DFT results

r²SCAN predicts that tetragonal AgGa2NaTe4 (I-4, No. 82) has a volume of 32.4 Å³ per atom.
PET-OMAD-S (machine-learned potential) predicts that half-Heusler GaPtTa (remark: without LO-TO splitting) has a highest optical phonon frequency at Γ of 201 cm⁻¹.
LDA predicts that SrCaSSe (R3m) (remark: doubtful: it includes the strain energy of another functional's geometry) has a formation energy from the elements of -2.20 eV/atom.
PET-OMat-S (machine-learned potential) gives tetragonal CrFe5Ir2N2 (I4/mmm, No. 139) a volume of 11.1 Å³ per atom.
GGA-PBEsol gives monoclinic ordered Mg0.5Cd0.25Zn0.25Se (Cm, No. 8) (+1.6% biaxial strain parallel to (001), zero out-of-plane strain) (remark: without LO-TO splitting) a highest optical phonon frequency at Γ of 281 cm⁻¹.
GGA-PBEsol gives monoclinic ordered Li2Sn0.5Si0.5S3 (Cm, No. 8) an electron band mass of 0.80 mₑ.
HISS predicts that tetragonal LaMg2Pt2 (P4/mmm, No. 123) has a calculated electronic band gap of 0.00 eV.
GLLB-SC predicts that In2GaP3 (P3m1) (-0.75% biaxial strain in the (0001) plane) has a calculated lowest direct bandgap of 1.316 eV.
GGA-PBEsol predicts that tetragonal Ga4Ir3Pt (P4/mmm, No. 123) has a lowest zone-center optical phonon frequency (negative if imaginary) of 27.56 cm⁻¹.
AM05 predicts that trigonal AlCsF6Zn (P312, No. 149) has a volume of 17.2 Å³ per atom.
PBEsol on HSE06 bands with spin–orbit coupling predicts that rhombohedral ordered GaTe0.5S0.5 (R3m, No. 160) has a one-third of the trace of the electron mobility tensor at 300 K of 512.5 cm² V⁻¹ s⁻¹, an electron mobility (⊥ c, 300 K) of 454.7 cm² V⁻¹ s⁻¹, an electron mobility (∥ c, 300 K) of 628.2 cm² V⁻¹ s⁻¹, a hole mobility at 300 K averaged over x, y and z of 135.6 cm² V⁻¹ s⁻¹, a mobility of holes parallel to the basal plane at T = 300 K of 201.3 cm² V⁻¹ s⁻¹ and a hole drift mobility μp (∥ c, T = 300 K) of 4.306 cm² V⁻¹ s⁻¹.
GGA-PBEsol predicts that tetragonal Ag2Se4SiZn (I-4, No. 82) has a lowest zone-center optical phonon frequency (negative if imaginary) of 20.68 cm⁻¹.
LDA predicts that rhombohedral Mg2O6SrTe (R-3, No. 148) has a volume of 12.4 Å³ per atom.
r²SCAN gives SrTa2S5O (Cm) (remark: doubtful) a hole effective mass (harmonic mean over directions) of 0.780 mₑ.
PET-OMat-S (machine-learned potential) predicts that tetragonal Ca2InNPd (P4/mmm, No. 123) has a volume of 20.3 Å³ per atom.
GGA-PBEsol gives Ba3CaAg4Sn4 (C2) a calculated electronic band gap of 0.00 eV.
r²SCAN gives tetragonal GeN2Sr (I-42d, No. 122) (remark: without LO-TO splitting) a highest optical phonon frequency at Γ of 784 cm⁻¹.
vdW-DF-cx predicts that rhombohedral CGe9 (R3m, No. 160) (+1.6% [0001] uniaxial strain) has a volume of 21.5 Å³ per atom.
TASK predicts that orthorhombic Bi2S2Se (Immm, No. 71) has an electron band mass of 0.21 mₑ.
PET-OMAD-S (machine-learned potential) gives monoclinic ordered Au2Sn0.5Si0.5Bi2 (Pm, No. 6) a formation energy from the elements of 0.02 eV/atom.
HSE predicts that tetragonal O4SnZn2 (I-42m, No. 121) has a calculated lowest direct bandgap of 2.812 eV.
GGA-PBEsol predicts that monoclinic AgAuPt2 (P2/m, No. 10) (remark: without LO-TO splitting) has a highest optical phonon frequency at Γ of 204 cm⁻¹.
HSE gives trigonal Al2O8Si2Sr (P-3, No. 147) (cell parameters taken from BaAl2Si2O8) a calculated lowest direct bandgap of 6.521 eV.
LDA predicts that tetragonal C3Si5 (I-42m, No. 121) has a volume of 12.2 Å³ per atom.
r²SCAN predicts that AuIn3As2Te2 (P-4m2) has a formation energy from the elements of -0.33 eV/atom.
HSE gives tetragonal AlCo2Ni (P4/mmm, No. 123) (at 12 gigapascals) a volume of 10.9 Å³ per atom.
r²SCAN predicts that tetragonal ordered Mg0.25Cd0.5Zn0.25Se (P-42m, No. 111) has a volume of 26.6 Å³ per atom.
GGA-PBEsol predicts that Sn3GeO8 (C2/m) has a calculated lowest direct bandgap of 0.913 eV.
r²SCAN predicts that tetragonal AlY2 (I4/mcm, No. 140) has a formation energy from the elements of -0.28 eV/atom.
PBEsol+DMFT predicts that trigonal C6Si5Ti (P3m1, No. 156) has a long-time d-shell moment in the paramagnet (maximum over sites) of 0.000 Bohr magnetons and a largest instantaneous d-shell moment m_inst of 1.467 Bohr magnetons.
GGA-PBEsol gives GaIn4AsN4 (Cm) a volume of 16.5 Å³ per atom.
LDA predicts that BaRhSbO6 (P312) has a maximum local spin moment of 1.021 Bohr magnetons.